Within vdW-DF-C09, rutile-type IrO₂ is found to have an electronic density of states near the Fermi level (within about 0.4 eV) of 0.477 states/eV per atom.
Ta₄NbMo (P4/mmm, no. 123) was studied in r2SCAN-L, where its electronic density of states near the Fermi level (within about 0.4 eV) equals 1.170 states/eV per atom.
Within r2SCAN+SOC, a neutral Nb vacancy (site 3 of 5) in TaNb₁₄Mo (P4/mmm, no. 123) (32-atom host supercell) is found to have an electronic density of states near the Fermi level (within about 0.4 eV) of 1.199 states/eV per atom.
Within optB88-vdW, Se on the S site in Sc₂InS₄ (I4₁/amd, no. 141) (1/16 substitution) is found to have an electronic density of states near the Fermi level (within about 0.4 eV) of 0.397 states/eV per atom.
Pd₇Cu₃ (C2/m, no. 12) was studied in DFT (PBEsol), where its electronic density of states near the Fermi level (within about 0.4 eV) equals 1.042 states/eV per atom.
A neutral N interstitial defect in Cu₄Te₂S (P2₁/m, no. 11) (28-atom host supercell) was studied in HSE06 hybrid DFT, where its electronic density of states near the Fermi level (within about 0.4 eV) equals 0.362 states/eV per atom.
Within DFT (PBEsol), vanadium on the Co site in C15 TaCo₂ (Fd-3m, no. 227) (1/16 substitution) is found to have an electronic density of states near the Fermi level (within about 0.4 eV) of 1.334 states/eV per atom, a total magnetization of the cell of 0.006 μB and a maximum site-projected spin moment of 0.001 μB.
Bi substituting for Te in PdTe (R3m) (6.67% Bi) was studied in HSE06 hybrid DFT, where its electronic density of states near the Fermi level (within about 0.4 eV) equals 0.336 states/eV per atom.
Y₂Pd₄ZnSi₃ (P-4m2, no. 115) was studied in DFT (PBEsol), where its electronic density of states near the Fermi level (within about 0.4 eV) equals 0.553 states/eV per atom.
Within SG4, LaRh₃Ga₂ (P6/mmm, no. 191) is found to have an electronic density of states near the Fermi level (within about 0.4 eV) of 0.540 states/eV per atom.
Ag substituting for Pd (site 4 of 4) in Zr2Pd9Zn (P4/mmm) (1 in 36) was studied in DFT (PBEsol), where its electronic density of states near the Fermi level (within about 0.4 eV) equals 0.486 states/eV per atom.
Within AM05, Si substituting for Ge in Nb2BGe (P63/mmc) (1 in 8) is found to have an electronic density of states near the Fermi level (within about 0.4 eV) of 0.452 states/eV per atom.